Simulation summary

- AlH3(N(CH3)3) adsorbed on Al-terminated Al3Ti(110) precovered with 3.6 N(CH3)2 per nm², cell cross-section 1.4 nm^2: rev-vdW-DF2 (remark: this method missed its lab check on clean surfaces; an adsorbed state may be short-lived; it may split as it lands; it binds differently on the clean surface) E_ads − E_ads(clean surface), positive if weaker 0.93 eV
- silicon vacancy with 3 added hydrogen atoms near the interface of Si₂N₂O on silicon(001), 3.5 Å on the silicon side of interface no. 1: TASK (remark: one site in one model; one charge is only metastable; an unsure charge correction; a broken-symmetry spin state; the same calculation in HSE06 missed its lab check) Fermi energy relative to the Si VBM at which charge states +2 and +1 are equally stable -0.04 eV